- gas-phase dissociation SiEt(NMe2) → SiEt + NMe2: PBE0-D3(BJ)//ωB97X-D3(BJ) (remark: not checked against measurements) bond dissociation energy at 0 K 3.84 eV
- Si(CH2SiH3)F2–CH2SiH3 molecule in water, bond at the dash intact, prior to any attack: B3LYP-D4/C-PCM Si-C distance (bond to the leaving group) 1.836 Å
- β-Si3N4(0001) with 6.0 OH and 6.0 NH per nm², carrying the product of O-H* + MoO2Br2 → O-MoO2Br* + HBr, reaction MoO2Br* + H2 → MoHO2* + HBr, 1.50 nm² cell: HSE06-D3(BJ)//r2SCAN+rVV10 (remark: not checked against measurements; the reference surface relaxed to a lower form; the slab has a lower form) activation barrier (from the adsorbed state) 1.38 eV, transition-state energy (relative to the separated reactants) 1.28 eV, reaction energy (from the separated reactants to the adsorbed products) 0.99 eV, reaction energy (from the separated reactants to the separated products) 1.35 eV, desorption energy of the gaseous product 0.36 eV
- Hf/C co-substituted wurtzite Al0.75Sc0.25N (8.33% of cation sites Hf, 8.33% of anion sites C), 0 GPa, one Al32Sc12Hf4C4N44 quasirandom supercell, lowest of the unconstrained ferroelectric switching paths found, 48 formula units: r²SCAN (remark: not checked against measurements) switching barrier 61.9 meV per formula unit
- 4H-SiC (P63mc), Fe on C's site, 4H polytype, quasi-cubic (k) C site, neutral, Fe relaxed off the site, like an interstitial beside a vacancy, 1e20 defects/cm³, averaged over directions: r2SCAN + T-matrix and Boltzmann transport (remark: this method missed its lab check) lattice thermal conductivity at 200 K 252 W/(m K), lattice thermal conductivity at 400 K 112 W/(m K), lattice thermal conductivity at 600 K 78.6 W/(m K)
- the reaction MoF5* + SiCl3* → MoF4* + SiCl3F* on Si-terminated tetragonal MoSi2(112): harmonic transition-state theory on optB88-vdW//rev-vdW-DF2 (remark: the same calculation in rev-vdW-DF2 missed its lab check on barriers; a lower path, on which other bonds change too, may exist; further bonds break past the saddle) log10 of the forward rate constant in s⁻¹ (200 °C, per site at unit coverages) 2.2, log10 of the forward rate constant in s⁻¹ (300 °C, per site at unit coverages) 4.0, log10 of the forward rate constant in s⁻¹ (400 °C, per site at unit coverages) 5.3, log10 of the backward rate constant in s⁻¹ (300 °C, per site at unit coverages) 5.8
- clean Si(001)-2×1 with rebonded SB steps, reaction Si3H8(g) → SiH(SiH3)2* + H* (dissociative adsorption) at two neighbouring rebonded atoms at a step's foot (bare Si and bare Si), 4.73 nm² cell: HSE06-D3(BJ)//r2SCAN+rVV10 (remark: r2SCAN+rVV10 missed its lab check on barriers; a structure isn't fully relaxed; other bonds change too; the steps were kept buckled, though a level form with spins is lower in some methods) reverse barrier 2.13 eV
- reaction Al(N(CH3)2)2* → Al(N(CH3)2)* + N(CH3)2* on Al-terminated θ-CuAl2(001) precovered with 13.7 O per nm², in-plane cell area 1.46 nm²: rev-vdW-DF2 (remark: this method missed its lab check on clean surfaces' barriers; the layer has a lower arrangement that the search missed; the saddle has no imaginary mode on a rigid slab; the surface itself rearranges; the layer rearranges into a lower form than its reference; may include a further rebuilding of the surface) energy of the transition state less that on the clean surface, both relative to the gas -1.50 eV